Calculated properties

Q: What does HSE03+SOC give for the (010) surface of RbSr2TaO5 (space group Immm) (12.5 Å film)?
A: The computed smallest direct gap is 2.860 eV.

Q: What does HISS give for the (100) surface of Cs3AuGe4 (space group Pmmn) (7.1 Å film)?
A: The computed smallest direct gap is 1.241 eV.

Task: estimate the HISS result for the (010) surface of Rb2Cd2OSe2 (space group C2/m) (8.5 Å film).
Answer: computed smallest direct gap 2.762 eV

Q: What does WC give for Li2RbF3 (100) (space group I4/mmm, No. 139) (3.9 Å thick film)?
A: The computed smallest direct gap is 5.744 eV.

Q: What does HSE03 give for TaGaO4 (100) (space group C2/m, No. 12) (12.0 Å thick film)?
A: The computed smallest direct gap is 3.195 eV.

Q: What does HSE give for a slab cut parallel to the (010) plane of SnAg2Se3 (film thickness ~13 Å, {110}-oriented with respect to the parent cubic axes, S in place of the outermost Se)?
A: The computed smallest direct gap is 0.363 eV.

Task: estimate the HSE06+D3 result for TiZr2S3Se3 (space group Cm, No. 8).
Answer: computed smallest direct gap 1.073 eV

Task: estimate the HSE result for PdZr2Se6 (100) (space group C2/m, No. 12) (9.9 Å thick film).
Answer: computed smallest direct gap 0.163 eV

Q: What does SCAN give for AlGaBAs3 (space group Imm2, No. 44)?
A: The computed smallest direct gap is 0.946 eV.

Task: estimate the r2SCAN+D3(BJ) result for the (110) surface of La2AgP2O (space group C2/m) (12.1 Å film).
Answer: computed smallest direct gap 0.852 eV

Q: What does HSE give for Sr3Si2As4 (space group C2/c)?
A: The computed smallest direct gap is 1.562 eV.

Q: What does SCAN+rVV10 give for TlK2Br3 (100) (space group Immm, No. 71) (9.3 Å thick film)?
A: The computed smallest direct gap is 3.902 eV.

Q: What does HSE give for a two-dimensional structure of MoWS2Te2 (space group Pm, No. 6) (2-layer slab)?
A: The computed smallest direct gap is 1.479 eV.

Task: estimate the HSE06+D3(BJ) result for Hf3Ti2S4Se6 (space group Cm).
Answer: computed smallest direct gap 0.880 eV

Task: estimate the HSE result for pyrite-type PtO2.
Answer: computed smallest direct gap 1.538 eV

Task: estimate the HSE result for Ru2HfGe (space group Fm-3m, No. 225).
Answer: computed smallest direct gap 0.575 eV